## CsGdCdSe3 (Cmcm), 155Gd Mössbauer spectrum
r2SCAN+rVV10 results
isomer shift δ at the Gd site referred to a source embedded in SmPd3: 0.53 mm/s
quadrupole coupling eQV_zz at the Gd site: 3.25 mm/s
EFG Vzz (Gd): 7.38 ×10²¹ V/m²
quadrupole asymmetry parameter for gadolinium: 0.47